DFT results

Formula & Space group & Case & expt. & Method & Result \\
\hline
moschelite (HgI) & - & - & formation enthalpy = -28.88 kcal/mol for Hg2I2 (298 K) & r2SCAN+D3(BJ) & formation energy from the elements -0.48 eV atom⁻¹ \\
rock-salt LaAs & Fm-3m & -2% biaxial strain in the (001) plane & - & GGA-PBEsol & crystal density 6.441 g/cm³; average nearest-neighbor distance ⟨d$_{NN}$⟩ 2.995 Å; distance from lanthanum to the closest atom in its first coordination shell 2.995 Å; longest La–neighbour distance in the first coordination sphere 3.072 Å; lattice strain Δd/d$_0$ of the (001) planes 0.527 % \\